Calculated properties

We ran r2SCAN+rVV10 on B2H6 adsorbed on the bare (111) facet of Pt (coverage 0.94 per nm², reacted: split into B2H3 (on Pt) and 3 × H (on Pt), 4 B-H bonds opened) (remark: this method missed its lab check) and found that its reactive chemisorption energy, gas-phase reference (negative = exothermic) is -3.20 eV.
We ran rev-vdW-DF2//r2SCAN+rVV10 on Ga(NMe2)3 adsorbed on α-cristobalite SiO2(101) with 4.9 single silanols per nm² (coverage 0.61 per nm², reacted: GaC6H19N3 (with H from the surface, on O)) (remark: the same calculation in r2SCAN+rVV10 missed its lab check; counts from the monomer, though the vapour can be largely dimers; other products may be lower) and found that its reactive chemisorption energy, gas-phase reference (negative = exothermic) is -2.39 eV.
When XeF2 adsorbed on chlorinated rutile TiO2(110), with 2.6 terminal Cl and 2.6 bridging Cl per nm² (coverage 0.87 per nm², reacted: split into Xe (unbound) and 2 × F (on Ti), 2 Xe-F bonds opened) is calculated with HSE06-D3//r2SCAN+rVV10 (remark: not checked against measurements; depends on the slab's thickness; other products may be lower), the reactive chemisorption energy, gas-phase reference (negative = exothermic) is -3.81 eV.
We ran r2SCAN+rVV10 on atomic N adsorbed on chlorinated monoclinic HfO2(-111), with 2.3 terminal Cl and 6.9 bridging Cl per nm² (coverage 0.76 per nm², reacted: NCl (with Cl from the surface, on Hf)) (remark: not checked against measurements; other products may be lower) and found that its reactive chemisorption energy, gas-phase reference (negative = exothermic) is -1.70 eV.
When the PCl3/monoclinic ZrO2(-111) adsorption system, bare surface (coverage 0.75 per nm², reacted: split into PCl2 (on O and Zr) and Cl (on Zr), 1 P-Cl bond opened) is calculated with RPBE-D3//r2SCAN+rVV10 (remark: not checked against measurements; other products may be lower), the reactive chemisorption energy, gas-phase reference (negative = exothermic) is -2.28 eV.
We ran HSE06-D3//r2SCAN+rVV10 on ClF3 adsorbed on Si(100)-(2×1), with one OH and one H on each dimer, and every OH on the same side of the row (coverage 0.85 per nm², reacted: split into Cl (on Si) and 3 × F (on Si), 3 Cl-F bonds opened) (remark: not checked against measurements; other products may be lower) and found that its reactive chemisorption energy, gas-phase reference (negative = exothermic) is -10.94 eV.
We ran HSE06-D3//r2SCAN+rVV10 on SiMe2(NMe2)2 adsorbed on bare α-Al2O3(0001) (coverage 0.73 per nm², reacted: split into SiC4H12N (on Al and O) and C2H6N (on Al), 1 Si-N bond opened) (remark: not checked against measurements; other products may be lower) and found that its reactive chemisorption energy, gas-phase reference (negative = exothermic) is -2.81 eV.
When AlMe3 adsorbed on bare NiSi(010), in the setting Pnma, whose b is the shortest axis (coverage 0.89 per nm², reacted: split into AlC2H6 (on Ni and Si) and CH3 (on Si), 1 Al-C and 1 C-H bonds opened and 1 Al-H bond formed) is calculated with r2SCAN+rVV10 (remark: not checked against measurements; the thin slab distorts; counts from the monomer, though the vapour can be largely dimers; the surface is metastable, as it has a lower form; other products may be lower), the reactive chemisorption energy, gas-phase reference (negative = exothermic) is -2.96 eV.
When Zr(NMe2)4 adsorbed on amorphous InGaZnO4 with 6.9 OH per nm² (coverage 0.86 per nm², reacted: ZrC8H25N4 (with H from the surface, on Ga and O)) is calculated with HSE06-D3//r2SCAN+rVV10 (remark: not checked against measurements; one small patch, and a learned potential made the glass; the surface is metastable, as it has a lower form; other products may be lower), the reactive chemisorption energy, gas-phase reference (negative = exothermic) is -3.63 eV.
We ran r2SCAN+rVV10 on HBr/(2×1)-O/W(110) with half a monolayer of threefold-site O (coverage 0.88 per nm², reacted: split into Br (on W) and H (on W), 1 Br-H bond opened) (remark: not checked against measurements; other products may be lower) and found that its reactive chemisorption energy, gas-phase reference (negative = exothermic) is -2.36 eV.
We ran r2SCAN+rVV10 on MeSO3H adsorbed on bare β-Mo2N(001) (coverage 0.69 per nm², reacted: split into CH3SO2 (on Mo) and OH (on Mo), 1 S-O bond opened) (remark: this method missed its lab check; the surface is metastable, as it has a lower form; other products may be lower) and found that its reactive chemisorption energy, gas-phase reference (negative = exothermic) is -4.27 eV.
When Br2 adsorbed on bare Co(0001) (coverage 1.19 per nm², reacted: split into 2 × Br (on Co), 1 Br-Br bond opened) is calculated with r2SCAN+rVV10 (remark: this method missed its lab check), the reactive chemisorption energy, gas-phase reference (negative = exothermic) is -5.01 eV.
When SiMe3(OEt) adsorbed on bare θ-TaN(0001), ending in Ta (coverage 1.12 per nm², reacted: split into SiC4H11O (on Ta), CH2 (on Ta) and H (on Ta), 1 Si-C and 1 C-H bonds opened) is calculated with rev-vdW-DF2 (remark: the same calculation in r2SCAN+rVV10 missed its lab check; the surface is metastable, as it has a lower form; other products may be lower), the reactive chemisorption energy, gas-phase reference (negative = exothermic) is -4.25 eV.
We ran ωB97M-V//r2SCAN+rVV10 on tBuCOOH adsorbed on Si0.5Ge0.5(100)-(2×1), with one H on each dimer atom (coverage 0.82 per nm², reacted: C5H11O2 (with H from the surface, on Si)) (remark: not checked against measurements; one random arrangement of the alloy; other products may be lower) and found that its reactive chemisorption energy, gas-phase reference (negative = exothermic) is -1.34 eV.
We ran vdW-DF2 on (3-aminopropyl)triethoxysilane adsorbed on bare RuO2(110) (coverage 0.85 per nm², reacted: split into SiC7H18NO2 (on O and Ru) and C2H5O (on Ru), 1 Si-O bond opened) (remark: the same calculation in r2SCAN+rVV10 missed its lab check; other products may be lower) and found that its reactive chemisorption energy, gas-phase reference (negative = exothermic) is -3.13 eV.
When Hf(OEt)4 adsorbed on TiN(111), with a full layer of O in the places of the next N (coverage 0.68 per nm², reacted: split into HfC6H15O3 (on O) and C2H5O (on Ti), 1 Hf-O bond opened) is calculated with rev-vdW-DF2 (remark: not checked against measurements; an idealized termination; counts from the monomer, though the vapour can be largely dimers; other products may be lower), the reactive chemisorption energy, gas-phase reference (negative = exothermic) is -2.48 eV.